Computed values

| compound | system | functional | remark | log10 surface reaction rate constant (s⁻¹, from the adsorbed state, 100 °C) | log10 surface reaction rate constant (s⁻¹, from the adsorbed state, 200 °C) | log10 surface reaction rate constant (s⁻¹, from the adsorbed state, 300 °C) | log10 surface reaction rate constant (s⁻¹, from the adsorbed state, 400 °C) |
|---|---|---|---|---|---|---|---|
| α-cristobalite SiO$_{2}$(101) with a single-silanol surface concentration of 4.9 × 10¹⁴ cm⁻² | reaction O-H* + ScCp3 → O-Sc(C5H5)2* + CpH (first ligand exchange), in-plane supercell area of 1.63 nm² | transition-state theory on HSE06-D3(BJ)//r²SCAN+rVV10 with a ωB97M-V cluster correction | r2SCAN+rVV10 missed its lab check on barriers | 8.5 | 9.4 | 10.0 | 10.4 |